| formula | symmetry | case | theory | remark | result |
|---|---|---|---|---|---|
| Cs2PtF6 | Fm-3m | (110) surface, 12.7 Å film | PBE0@PBE | - | calculated minimum vertical band gap 5.384 eV |
| AlCu2Pt | I-4m2 | point defect V(Pt)^×, 32-atom cell | DFT-r2SCAN | - | avg. 1NN radial relaxation around the defect (+ outward, − inward) -0.051 Å; greatest distance moved by any host atom 0.140 Å |
| Al4BaMg8 | I4/mmm | - | DFT-r2SCAN | - | a-axis length 10.04 Å; unit-cell edge length c 5.787 Å |
| Cr3Co | - | (001) film, about 8 Å thick ({110} on the underlying cubic axes) | vdW-DF2 | doubtful | magnetic moment per atom 0.44 μ_B/atom |
| ordered In0.5Ga0.5AlO3 | C2/c | - | DFT (LDA) | - | directional harmonic mean hole mass ⟨1/mh*⟩⁻¹ 1.038 m₀ |
| AgCu2Sr | R3m | (11-20) facet, 8.6 Å film | DFT-PBEsol | - | γ_surf 0.95 J/m² |
| Au3InSb2 | I4/mmm | (100) facet, 7.9 Å film | DFT-HSE06 | doubtful | density of states within about 0.2 eV of the Fermi energy 0.453 states/eV per atom |
| AuAg5Zn6 | P-1 | neutral Zn vacancy (12-fold site), 24-atom cell | DFT-PBEsol | doubtful: a label or description may not fit the structure that was computed | avg. 1NN radial relaxation around the defect (+ outward, − inward) -0.047 Å |
| MgTe7Zn6 | R3m | point defect V(Zn)^× (site 5 of 6), 42-atom cell, from the pure elements | DFT-PBEsol | - | ΔEf 2.25 eV |
| AuIn2Sc3 | P4/mmm | (101) facet, 12.7 Å film | r2SCAN+SOC | - | density of states within about 0.2 eV of the Fermi energy 0.632 states/eV per atom |
| ordered Sr2Zn0.5Cd0.5O3 | C2/m | - | DFT-PBEsol | doubtful | directional harmonic mean hole mass ⟨1/mh*⟩⁻¹ 1.572 m₀ |
| In4IrRh2 | R-3m | (10-11) facet, 11.5 Å film | DFT-r2SCAN | - | ⟨dNN⟩ 2.670 Å; extent of the slab's atomic coordinates along the surface normal 10.56 Å; shortest interatomic contact 2.611 Å |
| Ge4HfN8Si | R3m | point defect V(Ge)^× (4-fold site), 28-atom cell | DFT-PBEsol | doubtful: the run may have ended in a false, metastable or unconverged electronic or spin state | total magnetization of the cell 0.457 Bohr magnetons; largest atomic spin magnetic moment 0.237 Bohr magnetons |
| CuSTeY | P21/c | - | vdW-DF3-opt1 | - | formation energy per atom -1.27 eV per atom |
| ordered Cs1.5Rb0.5Te | P-4m2 | point defect Se(Te), 1 in 8 | vdW-DF3-opt2 | - | calculated widest gap in the density of states around EF 1.475 eV; calculated HOMO-LUMO energy gap ΔEHL 1.475 eV |
| Au2PdSn4 | C2/m | - | SG4 | - | density of states within about 0.4 eV of the Fermi energy 0.413 states/eV per atom |
| Nb3SSe | Cmcm | - | MS2 | doubtful: it includes the strain energy of another functional's geometry | formation energy per atom -0.69 eV per atom |
| Mg2CdZn2Se5 | I-4m2 | (100) surface, 8.2 Å film | r2SCAN+D4 | - | CBM depth below vacuum 3.65 eV |
| Ag3InSe4Ti | P-43m | - | WC | - | effective mass of electrons 0.97 m₀ |
| InNb2Ru3 | P4/mmm | point defect Ru(In)^×, 24-atom cell, from the pure elements | PET-OMAD-S (machine-learned potential) | - | ΔEf 1.95 eV |
| AgS2Y | C2/m | - | r2SCAN+D3(BJ)-ATM+SOC | doubtful: it includes the strain energy of another functional's geometry | formation energy per atom -1.62 eV per atom |
| Ag3Au2Y3 | P31m | point defect C(i)^×, 24-atom cell | DFT-PBEsol | - | density of states within about 0.4 eV of the Fermi energy 0.550 states/eV per atom |
| Mg8Ag6Sn | R-3 | (11-20) surface, 8.0 Å film | optPBE-vdW | - | vacuum work function 4.04 eV |
| Ag7AuBi2In4Sb2 | Cm | - | DFT-r2SCAN | - | ρ_calc 9.481 g/cm3; ⟨dNN⟩ 2.886 Å; a-axis length 10.74 Å; length of lattice vector b 3.811 Å; unit-cell edge length c 17.74 Å; β angle of the conventional unit cell 90.02 degrees |